Calculated properties

When an isolated slab with 6 metal-atom layers built from bulk ferroelectric Pca21 HfO2 in the (100) orientation (polar along c, 1×2 lateral cell, bare faces, Nb–N co-doping (1 Nb for Hf, 1 N for O) per 51 Å², at the outermost cation layer) is calculated with r2SCAN on r2SCAN+rVV10 geometries (remark: the same calculation in r2SCAN+rVV10 missed its lab check; the doped film is only metastable; the doped film is only metastable with the dopants in the middle), the segregation energy from the film's middle (negative if favorable) is -0.870 eV per Nb.